Computed values

C22H28I2N4Ni (P-1) was studied in r²SCAN+rVV10, where its average Bader charge of N equals -1.35 e, its average Bader charge of H equals 0.04 e, its average Bader charge of Ni equals 0.52 e, its average Bader charge of C equals 0.21 e and its average Bader charge of I equals -0.40 e. AmCl3 (P63/m) was studied in r²SCAN, where its average Bader charge of Am equals 2.05 e and its average Bader charge of Cl equals -0.68 e.